Simulation summary

Formula & Symmetry & System & Theory & Remark & Result \\
\hline
MnIr$_{2}$Co & P4/mmm, tetragonal & Fe replacing Mn (Fe$_\text{Mn}$), 1 out of 8 & BEEF-vdW & doubtful & density of states within about 0.4 eV of the Fermi level 1.209 states/eV per atom; spin polarisation near the Fermi level 37.82 %; net spin moment of the cell 17.66 μB; largest spin moment on one atom 2.943 μB \\
VNiGa & I4mm, tetragonal & - & BEEF-vdW & - & density of states within about 0.4 eV of the Fermi level 0.763 states/eV per atom \\
ScAgF$_{4}$ & P2$_{1}$/c, monoclinic & - & PET-MAD-S 1.6 (machine-learned potential) & without LO-TO splitting & top optical phonon 565 cm⁻¹ \\
TaMo(110) slab & I4/mmm, tetragonal & 8.0 Å thick layer & GGA-PBEsol & - & work function 4.07 eV \\
CaZnAs(010) slab & C2/m, monoclinic & 8.4 Å thick layer & GGA-PBEsol & - & electron affinity 2.89 eV \\
LiSbO$_{3}$(11$\bar{2}$0) slab & R$\bar{3}$c, rhombohedral & 5.2 Å thick layer & MGGAC & - & theoretical band gap 2.45 eV \\
2H-SnS2 & P-3m1 & sheet, 1 layer & rev-vdW-DF2 & - & cleavage energy 0.29 J/m² \\
orthorhombic BiVO$_{4}$ & - & - & GGA-PBEsol & - & hole mass (harmonic mean over directions) 0.978 m_e \\